NiPdSi2(001) slab (space group P21/m), 11.7 Å film; PBEsol; E_surf: 1.93 J/m2